Simulation summary

Within r2SCAN, In6RuSi2O8 in Fm-3m is found to have a bulk elastic modulus of 117 GPa.
Within r2SCAN, helium at an interstitial site in TiZr₂Hf₄N₈ in I4/mmm is found to have a He–host binding energy for a single guest atom of -0.68 eV, a relaxation volume Ω_rel of an interstitial helium atom of 1.3 Å3 and a change in total magnetic moment of the cell on adding one He atom of 0.00 μB.